Within rev-vdW-DF2//r²SCAN+rVV10, the reaction Hf(NO3)4 → Hf(NO3)3* + NO3* at a full inhibitor layer of acetic acid (bound by AcOH + OH* → C2H3O2* + H2O; 6.7 per nm²), less one molecule per cell, on a-HfO₂ with an OH site density of 6.7 sites/nm² (simulation cell cross-section 1.19 nm²) (remark: not checked against measurements; one patch of a glass that a learned potential made) is found to have a ΔE, separated reactants → adsorbed products of 0.04 eV.
Within HSE06-D3(BJ)//r²SCAN+rVV10, the reaction Ru(EtCp)* + H2 → RuH* + EtCpH on methylated amorphous SiO2 (a model of SiOCH), with 2.8 Si-CH3 and 1.4 OH per nm², carrying the product of O-H* + Ru(EtCp)(NC4H4) → O-Ru(EtCp)* + pyrrole (1.45 nm² cell) (remark: not checked against measurements; from a constrained structure, not a true saddle; one patch of a glass that a learned potential made; the reference surface relaxed to a lower form; the slab may have a lower form) is found to have an energy of the transition state with respect to the separated reactants of 0.60 eV.